{"compound": "GdY2Mg3ZnGa2", "space_group": "Amm2", "method": "r2SCAN", "nearest-neighbour Mg–Zn distance [Å]": 2.81, "nearest-neighbour Mg–Ga distance [Å]": 2.82, "nearest-neighbour Y–Zn distance [Å]": 3.08, "nearest-neighbour Gd–Zn distance [Å]": 3.10}
{"compound": "Ni2Te3Se", "space_group": "C2/m", "method": "r²SCAN+rVV10", "nearest-neighbour Ni–Se distance [Å]": 2.42, "nearest-neighbour Ni–Te distance [Å]": 2.55}
{"compound": "rhombohedral HfHTeBr", "space_group": "R3m, rhombohedral", "method": "r²SCAN+rVV10", "nearest-neighbour Hf–H distance [Å]": 2.11, "nearest-neighbour H–Br distance [Å]": 2.80, "nearest-neighbour Hf–Te distance [Å]": 2.86}
{"compound": "GdTa4O12", "space_group": "Pm", "method": "r2SCAN", "nearest-neighbour Ta–O distance [Å]": 1.88, "nearest-neighbour Gd–O distance [Å]": 2.33}
{"compound": "monoclinic NdCrO₄Cl", "space_group": "C2/m, monoclinic", "method": "r2SCAN", "nearest-neighbour Cr–O distance [Å]": 1.61, "nearest-neighbour Nd–O distance [Å]": 2.42, "nearest-neighbour Nd–Cl distance [Å]": 2.79}
{"compound": "I2Cl", "space_group": "C2", "method": "r²SCAN+rVV10", "nearest-neighbour I–Cl distance [Å]": 2.56, "NN I–I separation [Å]": 2.85}
{"compound": "C11H12O2", "space_group": "P-1", "method": "r²SCAN+rVV10", "nearest-neighbour H–O distance [Å]": 1.01, "nearest-neighbour C–H distance [Å]": 1.08, "nearest-neighbour C–O distance [Å]": 1.24, "NN C–C separation [Å]": 1.38}
{"compound": "monoclinic Sc₃MnSi₃", "space_group": "C2/m, monoclinic", "method": "r2SCAN", "nearest-neighbour Mn–Si distance [Å]": 2.37, "NN Si–Si separation [Å]": 2.40, "nearest-neighbour Sc–Si distance [Å]": 2.77}
{"compound": "rhombohedral Hg₂Pt₃O₈", "space_group": "R-3m, rhombohedral", "method": "r2SCAN", "nearest-neighbour Pt–O distance [Å]": 2.02, "nearest-neighbour Hg–O distance [Å]": 2.31}
{"compound": "rhombohedral Zn(NO₃)₂", "space_group": "R-3, rhombohedral", "method": "r2SCAN", "nearest-neighbour N–O distance [Å]": 1.25, "nearest-neighbour Zn–O distance [Å]": 2.07}
{"compound": "monoclinic Ce₅YS₆", "space_group": "C2/m, monoclinic", "method": "r2SCAN", "nearest-neighbour Y–S distance [Å]": 2.80, "nearest-neighbour Ce–S distance [Å]": 2.88}
{"compound": "Y2Cu2Au", "space_group": "P4/mbm", "method": "r2SCAN", "NN Cu–Cu separation [Å]": 2.41, "nearest-neighbour Y–Cu distance [Å]": 2.79, "nearest-neighbour Cu–Au distance [Å]": 2.92}
{"compound": "orthorhombic Ba₄Ir₃O₁₀", "space_group": "Cmce, orthorhombic", "method": "r2SCAN", "nearest-neighbour Ir–O distance [Å]": 1.97, "nearest-neighbour Ba–O distance [Å]": 2.56}
{"compound": "tetragonal Sc₃Rh₂Pt", "space_group": "P4/mmm, tetragonal", "method": "r2SCAN", "nearest-neighbour Sc–Rh distance [Å]": 2.79, "nearest-neighbour Sc–Pt distance [Å]": 2.82}
{"compound": "Li3SbSe4", "space_group": "I-42m", "method": "r²SCAN+rVV10", "nearest-neighbour Sb–Se distance [Å]": 2.49, "nearest-neighbour Li–Se distance [Å]": 2.51}
{"compound": "hexagonal TaV₃Te₈", "space_group": "P-6m2, hexagonal", "method": "r²SCAN+rVV10", "nearest-neighbour V–Te distance [Å]": 2.71, "nearest-neighbour Ta–Te distance [Å]": 2.79}
{"compound": "monoclinic Ti₃Rh₂Pt₂", "space_group": "C2/m, monoclinic", "method": "r2SCAN", "nearest-neighbour Ti–Rh distance [Å]": 2.57, "nearest-neighbour Ti–Pt distance [Å]": 2.62}
{"compound": "tetragonal TiMn₂B₂", "space_group": "I4/mmm, tetragonal", "method": "r2SCAN", "NN B–B separation [Å]": 1.73, "nearest-neighbour Mn–B distance [Å]": 2.17, "nearest-neighbour Ti–B distance [Å]": 2.52}
{"compound": "CaLa7", "space_group": "Fm-3m", "method": "r2SCAN", "nearest-neighbour Ca–La distance [Å]": 3.76, "NN La–La separation [Å]": 3.76}
{"compound": "triclinic C₁₈H₂₀N₂O₁₄S₂", "space_group": "P-1, triclinic", "method": "r²SCAN+rVV10", "nearest-neighbour H–O distance [Å]": 0.99, "nearest-neighbour C–H distance [Å]": 1.08, "nearest-neighbour H–N distance [Å]": 1.13, "nearest-neighbour C–O distance [Å]": 1.24, "NN C–C separation [Å]": 1.38, "nearest-neighbour O–S distance [Å]": 1.46}
{"compound": "ScZr2Ru", "space_group": "Imm2", "method": "r2SCAN", "nearest-neighbour Zr–Ru distance [Å]": 2.68, "nearest-neighbour Sc–Ru distance [Å]": 2.72}
{"compound": "monoclinic K₂ZrSnTe₄", "space_group": "P2/m, monoclinic", "method": "r²SCAN+rVV10", "nearest-neighbour Zr–Te distance [Å]": 2.91, "nearest-neighbour Sn–Te distance [Å]": 3.11, "nearest-neighbour K–Te distance [Å]": 3.40}
{"compound": "monoclinic LiMn₃S₆", "space_group": "C2/m, monoclinic", "method": "r2SCAN", "nearest-neighbour Mn–S distance [Å]": 2.33, "nearest-neighbour Li–S distance [Å]": 2.54}
{"compound": "orthorhombic Ti₆Co₂Ir", "space_group": "Immm, orthorhombic", "method": "r2SCAN", "nearest-neighbour Ti–Co distance [Å]": 2.31, "nearest-neighbour Ti–Ir distance [Å]": 2.56}